GAM run on SnTiPbBaO₆ (Pmmm, #47) (remark: doubtful: the cell and its end members may not have kept one structure) finished: alloy formation enthalpy from the P4/mmm parent compounds Ba₂TiSnO₆ and Pb₂TiSnO₆ = 0.415 meV atom⁻¹